formula; case; functional; remark; result
an O vacancy with added N near the interface of amorphous ZrO2 on amorphous Al2O3; 0.1 Å into the amorphous Al2O3 from interface 1; HISS; "one site in one model; the defect moves or rebonds away from this site; a lower structure may be missing; not checked against measurements"; "passivation reaction energy (negative if exothermic) exchanging atoms with N2 molecules (Fermi level at mid-gap of amorphous ZrO2) 3.13 eV; passivation reaction energy (negative if exothermic) from NH3, releasing 3/2 H2 (Fermi level at mid-gap of amorphous ZrO2) 4.36 eV"
missing O atom with N added, near the boundary of amorphous Al2O3 on amorphous InGaZnO4; 0.6 Å into the a-Al2O3 from interface 1; hybrid DFT (HSE06); "one site in one model; a lower structure may be missing; the passivant doesn't stay bonded at the defect; includes a wider rearrangement of the stack; an unsure charge correction; its depth differs with its charge; not checked against measurements"; "passivation reaction energy (negative if exothermic) exchanging atoms with N2 molecules (Fermi level at mid-gap of amorphous InGaZnO4) 1.31 eV; passivation reaction energy (negative if exothermic) from NH3, releasing 3/2 H2 (Fermi level at mid-gap of amorphous InGaZnO4) 2.42 eV"